{"compound": "mono-Cl-terminated Si(100)-(2×1) (one Cl bonded to each dimer atom)", "system": "etch step (*Ge)(*Si)SiCl2 + Cl2(g) → (*Si)SiCl3 + *GeCl (Cl2 breaking the Si-Ge back bond; once the site has reacted with 1 Cl2; Ge in place of one of the site's Si neighbours), 1.18 nm² slab cell", "method": "transition-state theory on rev-vdW-DF2//r2SCAN+rVV10", "remark": "r2SCAN+rVV10 missed its lab check on barriers; a lower path may exist; includes the strain of a crowded layer", "log10 of the rate of passing over the activation barrier in s⁻¹ per available site, gas reactant at 1 Torr, 25 °C": -3.9, "log10 of the rate of passing over the activation barrier in s⁻¹ per available site, gas reactant at 1 Torr, 250 °C": -1.2, "log10 of the rate of passing over the activation barrier in s⁻¹ per available site, gas reactant at 1 Torr, 600 °C": 0.4, "lg(k/s⁻¹) at 25 °C, reactant already adsorbed": 4.1}